DFT results

formula & case & functional & remark & result \\
\hline
gaseous Ge(OH)(acac) & name: (acetylacetonato)(hydroxo)germanium & binary-encounter-Bethe (BEB) theory on Hartree-Fock orbitals with an ωB97M-V threshold & not checked against measurements & electron-impact ionization rate coefficient (Maxwellian electrons, kT = 2 eV) 4.7e-16 m³/s; electron-impact ionization rate coefficient (Maxwellian electrons, kT = 3 eV) 3.4e-15 m³/s; electron-impact ionization rate coefficient (Maxwellian electrons, kT = 5 eV) 2.2e-14 m³/s; electron-impact ionization rate coefficient (Maxwellian electrons, kT = 10 eV) 1.2e-13 m³/s \\
near-interface N-Ga3 dangling bond for Al$_2$O$_3$ on GaN(0001) & 1.1 Å into the GaN from interface 2, the N face, (000-1), of GaN against Al2O3, total charge 0, reaction: N• + H2 → N-H + H & r2SCAN meta-GGA & one path at one site in one model; the released atom ends up bonded, not free; not checked against measurements & energy of the final state relative to the neutral dangling bond alone and H2 in the gas -0.16 eV; reaction energy from separated reactants to separated products -0.12 eV \\